Computed values

DFT-r2SCAN run on 15R-SiC (No. 160) (remark: signs depend on the cell's orientation) finished: Pockels tensor component r51 = 0.29 pm/V, Pockels tensor component r33 = -0.21 pm/V, Pockels tensor component r22 = -0.09 pm/V